First-principles data

1. wurtzite gallium nitride in P63mc, Be(Ga), in its lowest form at each charge: DD-r²SCAN (remark: not checked against measurements) (0/-) CTL above the VBM 0.67 eV, ∂(ε(0/-1) − E_VBM)/∂P -22 meV/GPa, pressure coefficient of the depth of the (0/-1) charge transition level below the conduction band edge 59 meV/GPa [measured: GaN (P63mc): defect level above the valence band 150 meV (for Be, acceptor, optical ionization energy, photoluminescence)]
2. amorphous Si3N4 surface with 4.3 NH2 nm⁻² and 4.3 NH nm⁻², reaction N-H* + Hf(MeCp)2Me(OMe) → N-Hf(MeCp)2Me* + MeOH (Hf(MeCp)2Me(OMe) = methoxo(methyl)bis(methylcyclopentadienyl)hafnium) at a full inhibitor layer of acetic acid (bound by AcOH + NH2* → C2H3O2* + NH3; 4.3 per nm²), less one molecule per cell,, 1.16 nm² cell, gas at 10 Pa: transition-state theory on r²SCAN+rVV10 (remark: not checked against measurements; a spectator ligand has slipped on or left its metal; its edge-sharing tetrahedra may be unusually reactive; one patch of a glass that a learned potential made; the slab has a lower form; with estimated vibrations) log10(A / s⁻¹) for the reaction from the adsorbed state at 250 °C 9.8, lg(k/s⁻¹) for the reaction starting from the adsorbed state, 250 °C -13.2
3. hydroxylated α-Al2O3(0001) surface (15.3 bridging OH nm⁻²), reaction O-H* + SiMe3(NC4H8) → O-SiMe3* + pyrrolidine (first ligand exchange), 1.37 nm² cell: r²SCAN+rVV10 d(H–N) at the TS (bond formed) 1.03 Å, d(Si–O) at the TS (bond formed) 1.87 Å, R(O-H) in the transition-state geometry, bond broken 2.20 Å, R(Si-N) in the transition-state geometry, bond broken 1.95 Å, lower bound on the magnitude of the imaginary frequency at the transition state 32 cm^-1
4. SrZrO3 crystallized in a perovskite lattice, (110) film at +2% biaxial strain, space group Pnma, pseudocubic axes a ≤ b, single domain at 0 K and fixed strain: LDA (remark: not checked against measurements) avg. static dielectric constant κ 39.3, static dielectric constant εs normal to the film plane 33.0, static dielectric tensor component εaa 33.6, b-axis static dielectric constant 33.6, c-axis static dielectric constant 50.9
5. (100)-oriented 180° domain boundary in polar orthorhombic HfO2, space group Pca2_1, with the tetragonal pattern kept and the polar layers in register: r²SCAN (remark: not checked against measurements) domain-wall energy 247.9 mJ/m², barrier for the whole domain wall to move one step, with oxygen crossing the cation plane 999.5 mJ/m², change in polarization across the wall, with oxygen crossing the cation plane 138.7 μC/cm²
6. Si(111) with one H on each top Si atom, etch step (*Si)SiH3 + HF(g) → *SiH + SiH3F(g) (HF breaking the last Si-Si back bond), 1.15 nm² cell: rev-vdW-DF2//r²SCAN+rVV10 (remark: not checked against measurements) adsorption energy of the unreacted molecule (negative = exothermic) -0.14 eV, E_rxn, isolated reactants to isolated products -0.88 eV, energy of the adsorbed products relative to the separated reactants, before desorption -0.98 eV, reaction energy of the product desorption step 0.11 eV
7. Nb-doped 2H-MoSe2 (P63/mmc, 12.5% of Mo sites substituted, 2.0×10²¹ cm⁻³), bulk layered crystal, periodic array of neutral dopants, at the undoped r2SCAN+rVV10 lattice, no spin-orbit coupling: LAK on r²SCAN+rVV10 geometries (remark: not checked against measurements) net magnetisation per impurity atom 0.34 μB, atom-resolved magnetic moment M(Nb) 0.04 μB, contribution of Nb's neighbours to the magnetic moment 0.00 μB
8. α-cristobalite SiO2(101) with 4.9 single silanols per nm², surface O atom (bonded to Si, and to Mo of the adsorbate; 0.1 Å above the adsorbate-free surface's top heavy atom) beside the adsorbed product of the step O-MoOCl3* + H2O → O-MoOCl2(OH)* + HCl (earlier: MoOCl4 binds at O-H and loses Cl as HCl), coverage 0.61 per nm²: r²SCAN on r²SCAN+rVV10 geometries (remark: the product may have lower forms) ground-state QTAIM charge of O -1.32 e, Bader charge of O with the core hole (hole charge included) -0.81 e
9. interstitial F at the coincidence interface of Si-terminated CoSi2(111) with N-terminated wurtzite AlN(000-1), one solute atom per 1.10 nm², matched at 9:13 surface cells, rotated by 13.9°, AlN strained by 0.7% and 0.7%: r²SCAN (remark: not checked against measurements; an idealized interface, with no sites tried inside the AlN) minimum segregation energy over all sites, referenced to an interstitial site in bulk CoSi2 (negative = attractive) -3.07 eV
10. cubic yttrium oxide, Zr(Y), in its lowest form at each charge: HSE06 (remark: not checked against measurements) relaxation volume in charge state -1 with the Fermi level at the valence band maximum 0.1 Å3, charge-state -1 relaxation volume, Fermi level pinned to the conduction band edge -4.5 Å3, (dE_f/dε_∥)_min over orientations, (001) biaxial strain, tension positive, q = -1, EF = E_VBM -8 meV/%, largest (most positive) strain derivative of the formation energy among defect orientations, (001) biaxial tension, charge state -1, Fermi level at the valence band maximum 2 meV/%, strain derivative of the defect formation energy for uniaxial stress along [110] (tensile strain positive), charge state -1, EF at the VBM, minimum over defect orientations -35 meV/%, formation energy change per unit tensile strain under [110] uniaxial stress, highest value over orientations, q = -1, EF at the valence band maximum 37 meV/%
11. AlBr2I on Al-terminated Al3Ti(110): detailed balance with unit sticking on rev-vdW-DF2 (remark: this method missed its lab check on binding energies) log10(k_des/s⁻¹) at 200 °C -6.1, log10(k_des/s⁻¹) at 300 °C -2.1, log10(k_des/s⁻¹) at 400 °C 0.7
12. gaseous TiCpMe3, name: (cyclopentadienyl)trimethyltitanium: binary-encounter-Bethe (BEB) theory on Hartree-Fock orbitals with an ωB97M-V threshold (remark: not checked against measurements; Hartree-Fock's electronic state may differ from DFT's) total EI cross section (70 eV) 23.3 Å², total EI cross section (100 eV) 22.6 Å², total EI cross section (200 eV) 17.9 Å², total EI cross section (500 eV) 10.5 Å², total EI cross section (1000 eV) 6.37 Å²